DFT results

Ca2CuGe2 [C2/m, no. 12] by r²SCAN => phonon-limited resistivity at 300 K 31 μΩ cm